DFT results

Q: What does DFT (r2SCAN) give for ZrCo₅B₂ in Immm?
A: The quadrupole coupling size (B) is 0.444 MHz and the highest NQR line (B) is 0.222 MHz.

Q: What does r2SCAN+rVV10 give for Sr3CrP3 in Cmce?
A: The effective density of valence states at 300 K is 6.9e+19 per cm³, the distance to the next valence band of its spin is 0.00 eV and the distance to the valence top of the other spin is 0.72 eV.

Q: What does DFT (r2SCAN) give for Ba₆O₅F in C2/m?
A: The permittivity at 633 nm (ε1) is 1.4 and the permittivity at 633 nm (ε2) is 0.19.

Task: estimate the DFT (r2SCAN) result for TiIrCuZn in I-4m2.
Answer: unscreened plasma energy of free electrons 2.85 eV, least unscreened plasma energy over polarisations 2.72 eV, lowest plasmon 14.71 eV, sunlight absorbed by an opaque piece 43 %, daylight through a 10 nm film 18 % and width of hyperbolic range 0.00 eV